First-principles data

| Compound | Symmetry | Theory | Result |
|---|---|---|---|
| tetragonal NaPVO4 | I-4 | GGA-PBEsol | wavenumber of the lowest-lying optical phonon at the Brillouin zone centre (negative if imaginary) 85.80 cm⁻¹ |
| tetragonal GaScLi2S4 | I-4 | r2SCAN+D3(BJ)-ATM | wavenumber of the lowest-lying optical phonon at the Brillouin zone centre (negative if imaginary) 113.0 cm⁻¹; average high-frequency dielectric constant 4.514; directionally averaged long-wavelength refractive index 2.125; birefringence (n_e − n_o) 0.065 |